DFT results

crystal, space group, system, functional, remark, result
heavily doped GaAs (F-43m) with 3.12% substitution of Ga by Ge ([Ge] = 6.9×10²⁰ cm⁻³), -, "without spin-orbit coupling, periodic arrangement of neutral dopant atoms, undoped bulk r2SCAN cell dimensions", LAK on r²SCAN geometries, the same calculation in HSE06 missed its lab check, calculated change in the band gap (undoped host with as many electrons in jellium) -0.007 eV
bare Si(001)-2×1, -, "band of the wag of BH2 bonded to two Ge (one mode per cell) at the reacting site after the step BH3(g) → BH2* + H* (at the two atoms of one dimer (bare Ge and bare Ge)), in-plane cell area of 2.4 nm²", PBEsol, the product may have lower forms, harmonic wavenumber 717 cm-1
Ruddlesden-Popper Sr₃Ti₂O₇ supercell (2 f.u.) in which Hf replaces 1 of the Ti atoms, -, "stress-free, space group C2, the ideal Ruddlesden-Popper cell's axes a ≤ b", PBEsol, not checked against measurements; its symmetry isn't settled; includes local shifts around the defects, mean polar displacement of Ti along a 0.000 Å; mean polar displacement of Ti along b 0.000 Å; mean polar displacement of Ti along c 0.007 Å
bare Ru(0001), -, "reaction AlMe2(OiPr) → AlMe(OiPr)* + Me* (AlMe2(OiPr) = isopropoxodimethylaluminium) at a full inhibitor layer of (dimethylamino)trimethylsilane (bound by SiMe3(NMe2) → SiC5H14N* + ½ H2; 1.9 per nm²), 1.57 nm² cell, gas at 10 Pa", transition-state theory on rev-vdW-DF2//r²SCAN+rVV10, "not checked against measurements; from a constrained structure, not a true saddle; the inhibitors move aside, over an unknown barrier; the product can fall back, so it assumes a further step that takes 1 s; the top may be a constrained point on the way into the layer; with estimated vibrations", "log10 of the net rate per site in s⁻¹, ignoring competing reactions (150 °C) -6.5; log10 of the net rate per site in s⁻¹, ignoring competing reactions (250 °C) -5.8; log10 of the net rate per site in s⁻¹, ignoring competing reactions (350 °C) -6.7"
amorphous HfO₂ film surface with an areal OH density of 6.7/nm², -, "reaction O-H* + HfCp(NMe2)3 → O-Hf(NMe2)3* + CpH (HfCp(NMe2)3 = (cyclopentadienyl)tris(dimethylamido)hafnium), cell footprint 1.19 nm², gas pressure set to 10 Pa", transition-state theory on rev-vdW-DF2//r²SCAN+rVV10, this method missed its lab check on sticking probabilities; a higher saddle may lie on the way; crowded by its periodic images; includes a rearrangement of the surface; one patch of a glass that a learned potential made; other bonds change too; with estimated vibrations, log10 of the rate constant of the reaction from the adsorbed state in s⁻¹ (250 °C) 3.4
gas-phase reaction BMe2(NiPr2) → BHMe2 + iPrN=CMe2, -, -, ωB97M-V//PBE0-D3(BJ), not checked against measurements, reaction enthalpy at 298 K 189.1 kJ/mol; Gibbs energy of reaction at 298 K and 1 bar 126 kJ/mol; Gibbs energy of reaction at 500 K and 1 bar 84 kJ/mol; Gibbs energy of reaction at 700 K and 1 bar 42 kJ/mol
"slab model of the tetragonal ZrO₂ (100) surface (P42/nmc, free-standing, 8 cation layers)", -, "indices based on a 3.6 × 3.6 × 5.2 Å unit cell, F substituted for 2 O per 37 Å² on each face, 2 F per O removed", r²SCAN+rVV10, "not checked against measurements; rough, as the bare film leaves this phase", "energy change from the bare film (per O replaced by 2 F, taking up HF and giving off H2O, negative if favorable) -2.211 eV"
H elimination from cyclo[CH₂CHCHCHCHCH]* to give C₆H₆* and H* on the (111) facet of Cu, -, -, harmonic transition-state theory on optB88-vdW//rev-vdW-DF2, the same calculation in rev-vdW-DF2 missed its lab check on barriers, "log10 of the forward rate constant in s⁻¹ (200 °C) 9.8; log10 of the forward rate constant in s⁻¹ (300 °C) 10.6; log10 of the forward rate constant in s⁻¹ (400 °C) 11.2; log10 of the backward rate constant in s⁻¹ (300 °C, per site at unit coverages) 3.1"
"shorted FeCAP made of (001)-oriented Pca21 Hf₀.₅Zr₀.₅O₂ and (111)-oriented, tantalum-terminated TaC electrodes", -, "8 cation layers, ordered alloy, rock-salt TaC strained to match the film, abrupt interfaces, single domain, polarization referenced to cubic fluorite", RPBE on r²SCAN+rVV10 geometries, not checked against measurements, out-of-plane electric field in the film (negative if it opposes the polarization) 3.2 MV/cm
"amorphous mixed oxide of indium, gallium and zinc in the atomic proportions 3:1:2", -, "O atom (bonded to 3 Ga; 2.94 Å from the defect) at an O vacancy holding one H (charge +1; as H on metal; the missing O was bonded to 2 In and 1 Ga; nearest metals Ga at 1.8 Å, In at 2.2 Å, In at 2.4 Å, Ga at 3.4 Å and Zn at 3.5 Å)", r2SCAN, such values missed their lab check; a learned potential made the glass, quadrupole coupling C_Q of ¹⁷O 6.14 MHz; field-gradient asymmetry η 0.33
the gas-phase silylation Pt(MeCp)(CH3)3 + Si2H6 → Pt(MeCp)(SiH3)(CH3)2 + SiH3CH3, -, -, ωB97M-V//ωB97X-D3(BJ), "not checked against measurements; part of the path wasn't followed, so the barrier may be higher; a far lower saddle may exist", "activation enthalpy at 298 K (from separated reactants, singlet path) 146.3 kJ/mol"
"amorphous mixed oxide of indium, gallium and zinc in the atomic proportions 2:1:1", -, "Ga atom (bonded to 6 O; 3.88 Å from the defect) at an O vacancy (charge +2; the missing O was bonded to 2 Ga and 1 Zn; nearest metals Zn at 2.0 Å, Ga at 2.2 Å, Ga at 2.3 Å, Ga at 2.5 Å and Ga at 3.3 Å)", HSE06 on r²SCAN geometries, such values missed their lab check; a learned potential made the glass, quadrupole coupling C_Q of ⁷¹Ga -26.1 MHz
AlN(0001) with 3/4 ML NH₂ and 1/4 ML NH₃ on the top-layer Al atoms, -, "methoxo(methyl)bis(methylcyclopentadienyl)hafnium adsorbed, cell footprint 1.00 nm², gas pressure set to 10 Pa", transition-state theory on HSE06-D3(BJ)//r²SCAN+rVV10, not checked against measurements; the polar slab has an unscreened field, "log10 of the equilibrium fractional coverage by the intact molecule, ignoring reactions (250 °C) -6.3"
organosilica glass (SiCOH) with Si:CH3 = 3:1 (model composition Si₃₀C₁₀O₅₅H₃₀), -, "reaction Si-O + HF → Si-F + H-O of one molecule with one Si-O bond, one bond chosen as representative, 1.6 Å long, coordination 4 O at the attacked Si and 2 Si at the leaving O, angle at that O 164°", rev-vdW-DF2 on r²SCAN+rVV10 geometries, not checked against measurements; the glass is a bond-switching model, energy of the molecule beside the bond before it reacts (relative to the free gas and the empty glass) -0.39 eV
amorphous InGaZnO4 (cooled at 3 K/ps), -, "O atom (bonded to 2 Ga and 1 Zn; 2.80 Å from the defect) at an O vacancy (charge +2; the missing O was bonded to 2 In and 1 Ga; nearest metals In at 2.5 Å, In at 2.6 Å, Ga at 2.6 Å, Ga at 3.2 Å and Zn at 3.2 Å)", HSE06 on r²SCAN geometries, such values missed their lab check; a learned potential made the glass, quadrupole coupling C_Q of ¹⁷O 5.49 MHz
an isolated pair of neutral F and Mn atoms, -, "lowest electronic state found, head-on collision, by centre-of-mass energy", scalar-relativistic CCSD(T), not checked against measurements, distance of closest approach (at 1000 eV) 0.390 Å; distance of closest approach (at 3000 eV) 0.2425 Å
bare Cu(111) versus amorphous HfO2 with 6.7 OH per nm², -, "initial uptake of (cyclopentadienyl)tris(dimethylamido)hafnium after the inhibitor acetylacetone (enol) (100 Pa; a layer with a one-molecule gap in each cell wherever it stays), precursor at 10 Pa", transition-state theory on optB88-vdW//r²SCAN+rVV10 (no better than guessing on published processes), "r2SCAN+rVV10 missed its lab check on sticking probabilities; first steps on ideal surfaces, not a film's selectivity; one patch of a glass that a learned potential made; this approach missed its lab check on selectivity; uptake on Cu(111) is rough; uptake on HfO2 is rough", log10 of the uptake rate on Cu(111) over that on HfO2 (150 °C) 14.2; log10 of the uptake rate on Cu(111) over that on HfO2 (250 °C) 12.4; log10 of the uptake rate on Cu(111) over that on HfO2 (350 °C) 10.8
Mo₂CoB₂, "Immm, orthorhombic", -, PBEsol, not checked against measurements, ballistic conductance per area (across the (111) plane) 0.724 ×10¹⁵ S/m²; ballistic conductance per area (mean over all planes) 0.708 ×10¹⁵ S/m²
bare Pt(111), -, "one impact of a neutral 4 eV Xe atom, incident at 45° from the normal, on a line that passes 1.17 Å from Pt at the top and 1.94 Å from Pt at the top, slab at 0 K, at the moment of the greatest force on the projectile", r2SCAN, "not checked against measurements; one trajectory, not a mean", potential energy (relative to the slab at rest and the projectile far away) 1.82 eV
D0c Pt₃Al, -, r2SCAN-relaxed structure, HSE06 + Boltzmann transport with a constant mean free path, not checked against measurements; the lattice has imaginary phonons at 295 K in one or more functionals, "transverse orbital magnetoresistance Δρ/ρ (averaged over three axes, with field times mean free path at 100 T nm) 1.7 %; transverse orbital magnetoresistance Δρ/ρ (averaged over three axes, with field times mean free path at 1000 T nm) 33 %; longitudinal orbital magnetoresistance Δρ/ρ (averaged over three axes, with field times mean free path at 100 T nm) 0.98 %; longitudinal orbital magnetoresistance Δρ/ρ (averaged over three axes, with field times mean free path at 1000 T nm) 19 %"
the gas-phase dissociative electron attachment e⁻ + RuH2(CO)3 → RuH(CO)3 + H⁻, -, -, B2GP-PLYP-D3(BJ)//ωB97X-D3(BJ), not checked against measurements, thermochemical threshold energy at 0 K 2.43 eV
the reaction NbCp(CO)4* → Nb(cyclo[CCHCHCHCH])(CO)4* + H* on Si-terminated NbSi2(10-12), -, -, optB88-vdW//rev-vdW-DF2, "the same calculation in rev-vdW-DF2 missed its lab check; the surface itself rearranges; the barrier may be far too high, as the path may not begin at the reactant's lowest pose; only an estimate, as no saddle converged", activation barrier from the adsorbed reactant 0.90 eV; energy of the transition state relative to the gas-phase reactant -0.59 eV
titanium monosilicide, "Pnma, orthorhombic", Co substitutional on Si (CoSi), r²SCAN + defect scattering theory, "not checked against measurements; only the initial slope, as a whole at.% may add far less; it's magnetic in only some functionals", residual resistivity in the dilute limit (averaged over directions) 119 μΩ cm per at.%; residual resistivity in the dilute limit (along a) 125 μΩ cm per at.%; residual resistivity in the dilute limit (along b) 122 μΩ cm per at.%; residual resistivity in the dilute limit (along c) 109 μΩ cm per at.%
model structure 3 for the SiO₂-on-Si(001) system, -, O atom (bonded to 2 Si at 1.63 to 1.65 Å with an angle of 129°; 1.6 Å from the defect's centre; 0.4 Å into the amorphous SiO2 from the interface) at a regular Si-Si bond with added 2 H (charge 0; 0.6 Å into the Si from the interface) in a stack, HSE06, one small model of the interface; atoms move off their sites; a lower structure may be missing, intrinsic-atomic-orbital (IAO) charge of O (ground state) -0.92 e